Formula & System & Functional & Remark & Result \\
\hline
amorphous In-Ga-Zn oxide (In:Ga:Zn = 1:3:6) & O atom (bonded to 1 In, 1 Ga and 2 Zn; 3.37 Å from the defect) at an O vacancy (charge 0; the missing O was bonded to 1 Ga and 3 Zn; nearest metals Zn at 1.5 Å, Ga at 1.5 Å, Zn at 2.0 Å, Zn at 2.3 Å and Zn at 3.4 Å) & r²SCAN & such values missed their lab check; a learned potential made the glass & ¹⁷O quadrupole coupling constant (C_Q) -3.20 MHz; quadrupolar asymmetry parameter η$_{Q}$ 0.71 \\
amorphous In-Ga mixed oxide with a molar In-to-Ga ratio of 3:1 & O atom (of a hydroxyl; neighbours In at 2.17 Å (which has 5 O), In at 2.32 Å (6 O), In at 2.37 Å (6 O); H at 0.978 Å; 0.98 Å from the defect) at interstitial H (charge -1; as a hydroxyl; nearest metals In at 2.6 Å, In at 2.7 Å, In at 2.8 Å, In at 2.9 Å and In at 3.1 Å) & r²SCAN & such values missed their lab check; a learned potential made the glass; it may ionize in a larger cell; metals trap two of the electrons, and in HSE06 such forms are almost never as stable as charge +1 & ¹⁷O quadrupole coupling constant (C_Q) -4.90 MHz; quadrupolar asymmetry parameter η$_{Q}$ 0.30 \\
amorphous InGaZnO4 & O atom (bonded to 1 In, 1 Ga and 1 Zn; 3.99 Å from the defect) at an O vacancy (charge 0; the missing O was bonded to 2 Ga and 1 Zn; nearest metals In at 2.1 Å, Zn at 2.1 Å, Ga at 2.2 Å, Ga at 2.9 Å and In at 3.2 Å) & LAK on r2SCAN geometries & such values missed their lab check; a learned potential made the glass & ¹⁷O quadrupole coupling constant (C_Q) 4.40 MHz \\
a-InGaZnO (In:Ga:Zn = 5:1:6) & O atom (neighbours Zn at 1.88 Å (which has 4 O), In at 2.02 Å (5 O), In at 2.12 Å (6 O); 3.77 Å from the defect) at an O vacancy holding one H (charge +1; as H on metal; the missing O was bonded to 1 In, 1 Ga and 2 Zn; nearest metals Zn at 1.9 Å, In at 2.0 Å, Ga at 2.9 Å, Zn at 3.5 Å and Zn at 3.6 Å) & LAK on r2SCAN geometries & such values missed their lab check; a learned potential made the glass; includes a lasting rearrangement of the glass; the sign means little, as η is near 1 & ¹⁷O quadrupole coupling constant (C_Q) 3.79 MHz; quadrupolar asymmetry parameter η$_{Q}$ 0.94 \\
a-InGaZnO (In:Ga:Zn = 2:1:3) & O atom (bonded to 1 Ga and 3 Zn; 2.91 Å from the defect) at an O vacancy holding one H (charge -1; as H on metal; the missing O was bonded to 1 In and 2 Zn; nearest metals Zn at 1.9 Å, Zn at 2.2 Å, In at 2.4 Å, In at 2.8 Å and Zn at 3.1 Å) & r²SCAN & such values missed their lab check; a learned potential made the glass; it may ionize in a larger cell; metals trap two of the electrons, and in HSE06 such forms are almost never as stable as charge +1 & ¹⁷O quadrupole coupling constant (C_Q) -3.33 MHz; quadrupolar asymmetry parameter η$_{Q}$ 0.62 \\
a-InGaZnO (In:Ga:Zn = 1:1:2) & O atom (bonded to 1 In and 2 Ga at 1.82 to 2.27 Å), defect-free, melt-quenched sample 5 & LAK on r2SCAN geometries & such values missed their lab check; a learned potential made the glass & ¹⁷O quadrupole coupling constant (C_Q) 3.72 MHz \\
a-InGaZnO (In:Ga:Zn = 1:1:4) & O atom (bonded to 1 In and 3 Zn; 2.70 Å from the defect) at interstitial H (charge -1; as a hydroxyl; nearest metals Zn at 2.5 Å, In at 2.5 Å, Zn at 2.6 Å, Zn at 2.6 Å and In at 2.7 Å) & HSE06 on r2SCAN geometries & such values missed their lab check; a learned potential made the glass; it may ionize in a larger cell; metals trap two of the electrons, and in HSE06 such forms are almost never as stable as charge +1; includes a lasting rearrangement of the glass & ¹⁷O quadrupole coupling constant (C_Q) -1.91 MHz \\
a-InGaZnO (In:Ga:Zn = 3:1:2) & O atom (bonded to 1 In, 1 Ga and 1 Zn; 3.78 Å from the defect) at interstitial H (charge +1; as a hydroxyl; nearest metals Ga at 2.7 Å, In at 2.8 Å, In at 2.8 Å, In at 2.8 Å and Zn at 2.9 Å) & HSE06 on r2SCAN geometries & such values missed their lab check; a learned potential made the glass; includes a lasting rearrangement of the glass & ¹⁷O quadrupole coupling constant (C_Q) 6.00 MHz \\